SiGe (F-43m) with Mg on 1.56% of the Ge sites (3.7×10²⁰ cm⁻³), ordered alloy, periodic array of neutral dopants, at the undoped r2SCAN lattice, no spin-orbit coupling by r2SCAN (remark: not checked against measurements; its carriers are neither clearly free nor bound) → shift of the conduction band edge on doping (aligned at the host's cores) 0.034 eV, spectral weight kept by the conduction band edge 98 %, share of the conduction band edge on Mg 0.2 %, spin splitting of the conduction band edge (minority minus majority) 0.007 eV
Zn2SnO4 (P4122) with Mo on 12.5% of the Zn sites (3.1×10²¹ cm⁻³), periodic array of neutral dopants, site beside 6 O, at the undoped r2SCAN lattice, no spin-orbit coupling by LAK on r2SCAN geometries (remark: not checked against measurements) → shift of the conduction band edge on doping (aligned at the host's cores) -0.020 eV, spectral weight kept by the conduction band edge 97 %, share of the conduction band edge on Mo 2.2 %, spin splitting of the conduction band edge (minority minus majority) 0.060 eV